compound  symmetry  case  method  remark  result
(0001)-oriented Ca2Pd6Si surface  R-3m, rhombohedral  slab thickness = 10.1 Å  HISS  doubtful: it includes the strain energy of another functional's geometry  specific surface energy 1.17 J m-2
Sb6S3Se2Te4  Cm  sheet, 1 layer  HSEsol  doubtful  conduction band minimum below the vacuum level 4.37 eV
Al3As2GaP2  Cmm2, orthorhombic  neutral antisite P on the As sublattice (PAs), 32-atom cell, μi = μi(pure element)  r2SCAN+rVV10  -  energy of formation -0.23 eV
Zr6InAl  Pm-3  -  r2SCAN+SOC  -  density of states within about 0.4 eV of the Fermi energy 1.070 states/eV per atom
FeMn4Ni5  C2/m, monoclinic  -  GGA-PBEsol  -  minimum nearest-neighbour distance 2.455 Å
BiN2U2  I4/mmm, tetragonal  -  HSE  -  calculated band gap Eg 0.00 eV
AlGa7Se5Te3  P3m1, trigonal  substitutional Cl on the Se site (ClSe) (site 2 of 5), 1/15 substitution  rVV10  -  ΔE_sub 0.75 eV
GaIn3S3Se  Pm, monoclinic  substitutional Pb on the In site (PbIn) (next to 1 In and 3 S), 1/12 substitution  optPBE-vdW  -  net spin magnetic moment per cell 0.998 Bohr magnetons; largest on-site spin moment 0.192 Bohr magnetons
(110)-oriented BaPPd surface  I41md, tetragonal  slab thickness = 12.4 Å  r²SCAN  -  average distance from each atom to its closest neighbor 2.669 Å; height difference between the highest and lowest nuclei in the film 11.03 Å; minimum nearest-neighbour distance 2.312 Å
Ag3Mg3Sn  P63/m, hexagonal  neutral Mg-site vacancy (VMg), supercell size: 28 atoms  r2SCAN+SOC  -  density of states within about 0.4 eV of the Fermi energy 0.277 states/eV per atom
LaCu2GaGe  P4/nmm  -  PET-OMAD-S (machine-learned potential)  -  Voigt–Reuss–Hill shear modulus 39.04 GPa; Young's modulus E in the Hill approximation 102.2 GPa; c11 140.9 GPa; c12 54.67 GPa; c13 72.20 GPa; c33 123.1 GPa
BaAgCuSb2  -  (100) film, about 7 Å thick (on the ordered crystal's own axes), with Co for the outermost Cu  GGA-PBEsol  -  calculated band gap Eg 0.00 eV
Cd2CsRbSb2  P4mm, tetragonal  substitutional Na on the Cd site (NaCd), 1/8 substitution  PET-OMat-S (machine-learned potential)  -  ΔE_sub -0.10 eV
InN6Sc4Y  P-3m1, trigonal  neutral interstitial H (H_i), supercell size: 36 atoms  HSE  -  calculated maximum gap around the Fermi energy 1.163 eV; calculated HOMO-LUMO energy gap ΔEHL 0.000 eV
TiNiP  Pnma  Al substituting for Ni, 1 in 8  HISS  -  density of states within about 0.4 eV of the Fermi energy 0.378 states/eV per atom
AlCdGaTi  Pmm2, orthorhombic  -  HISS  -  calculated band gap Eg 0.00 eV